First-principles data

MACE-MPA-0 (machine-learned potential) run on MoRuCo (P63/mmc), uniaxial strain ∥ [1-100]: +2.25% finished: strain energy Es = 6.610 meV per atom, uniaxial stress (tension positive) = 6.838 GPa
PET-OMAD-S (machine-learned potential) run on Mg4IrPtAl2 (P-6m2), under biaxial strain of +2% in the (0001) plane, other dimensions fixed finished: strain energy Es = 10.97 meV per atom, mean in-plane normal stress in the tension-positive convention = 4.750 GPa
rMS-RPBEl run on ordered CsSrP0.5As0.5 (P4mm), -1.5% biaxial strain parallel to (001) finished: strain energy Es = 2.008 meV per atom, mean in-plane normal stress in the tension-positive convention = -0.486 GPa
LDA run on Cd5S4Se (I4/m), +2% uniaxial strain along [001] finished: strain energy Es = 2.651 meV per atom, uniaxial stress (tension positive) = 2.071 GPa